Computed values

| crystal | system | method | remark | result |
|---|---|---|---|---|
| amorphous In-Ga-Zn-O (In:Ga:Zn = 3:1:1) | In atom (with a share of the trapped electrons; neighbours O at 2.06, 2.14 and 2.15 Å; nearest metal In at 2.80 Å; 5.17 Å from the defect) at interstitial H (charge -1; as a hydroxyl; nearest metals Zn at 2.3 Å, In at 2.4 Å, In at 2.5 Å, In at 3.0 Å and In at 3.2 Å) | LAK on r²SCAN geometries | such values missed their lab check, which had only other elements; a learned potential made the glass; it may ionize in a larger cell; metals trap two of the electrons, and in HSE06 such forms are almost never as stable as charge +1; the sign means little, as η is near 1 | ¹¹⁵In nuclear quadrupole coupling constant (C_Q) -296 MHz; asymmetry ηQ of the quadrupole coupling tensor 0.95 |
| a-In-Zn-O (cation ratio In:Zn = 1:5) | In atom (bonded to 4 O; 3.48 Å from the defect) at an O vacancy (charge 0; the missing O was bonded to 2 In and 2 Zn; nearest metals In at 1.5 Å, Zn at 2.0 Å, In at 2.5 Å, Zn at 2.5 Å and Zn at 3.3 Å) | LAK on r²SCAN geometries | such values missed their lab check, which had only other elements; a learned potential made the glass; includes a lasting rearrangement of the glass | ¹¹⁵In nuclear quadrupole coupling constant (C_Q) -111 MHz |